Computed values

Compound; Symmetry; Case; Method; Remark; Result
ferroelectric o-phase (Pca21) Hf0.5Zr0.5O2 (001) layer between two grounded Mo (110) contacts; -; monodomain layer 8 cation planes thick, ordered cation sublattice, abrupt junctions, bcc Mo strained to be commensurate with the layer, P measured from cubic fluorite, H-rich upper interface (1/2 extra per outermost cation), polarized away from it; LDA on r²SCAN+rVV10 geometries; "not checked against measurements; includes any change in the interface's reconstruction"; energy change from the stoichiometric interface (relative to H2 at 0 K, uncorrected) -0.65 eV per H added
amorphous oxide with a metal composition of In:Ga:Zn = 1:3:2; -; "O atom (bonded to 3 Ga; 2.88 Å from the defect) at an O vacancy (charge +2; the missing O was bonded to 1 In and 2 Ga; nearest metals Ga at 2.3 Å, In at 2.3 Å, Ga at 2.8 Å, Ga at 3.2 Å and Ga at 3.2 Å)"; HSE06 on r²SCAN geometries; "such values missed their lab check; a learned potential made the glass"; oxygen-17 quadrupolar coupling C_Q 5.15 MHz
α-GeSe; Pnma; Ni on Ge's site; hybrid DFT (HSE06); -; "nearest-neighbor Ni-Se distance (charge state 0) 2.36 Å; displacement of Ni from the lattice site in charge state 0 0.43 Å; nearest-neighbor Ni-Se distance (charge state -1) 2.34 Å; displacement of Ni from the lattice site in charge state -1 0.83 Å"
dissociative (e,2e) reaction of gas-phase Al(O)H leading to neutral AlO and the H⁺ ion; -; -; CCSD(T)//ωB97X-D3(BJ); not checked against measurements; thermochemical threshold at 0 K 16.76 eV
fragmentation of surface-bound Al(N(CH3)2)3F into Al(N(CH3)2)2F and N(CH3)2 adsorbates on the aluminum-terminated (110) face of Al3Ti; -; -; r²SCAN+rVV10//rev-vdW-DF2; the same calculation in rev-vdW-DF2 missed its lab check; energy barrier for the surface reaction from the adsorbed initial state 0.46 eV
reaction NH3* + F* → NH2* + HF* on the Rh(211) surface; -; -; r²SCAN+rVV10//rev-vdW-DF2; "the same calculation in rev-vdW-DF2 missed its lab check; a lower minimum lies just before the saddle; the slab's lower magnetic state isn't used"; ΔE‡ from the separately adsorbed reactants 0.78 eV
bare Mo(110); -; one impact of a neutral 15 eV Ar atom, incident along the normal, aimed at a point 0.1 Å from the highest Mo atom, on a line that passes 0.10 Å from Mo at the top and 1.47 Å from Mo 2.1 Å below the top, slab at 0 K; RPBE molecular dynamics; "not checked against measurements; one trajectory, not a mean"; "Ar projectile depth at deepest penetration (from the topmost host atom, positive downward) -1.55 Å; greatest recoil energy of any of the slab's atoms 8.45 eV"
Bi4 cluster adsorbed on monolayer MoS2; -; lowest-lying isomer found, unreacted with the support; DFT (PBEsol); the same calculation in r2SCAN+rVV10 missed its lab check; "cluster binding energy per atom vs. separated adatoms on the surface (positive = bound) 2.16 eV; dissociation energy for loss of one atom as an isolated adatom 3.56 eV; E_bind per atom, free-atom reference (positive = stable) 2.49 eV; E_2 + E_2 − E_N (adsorbed clusters, N the total number of atoms) 3.36 eV"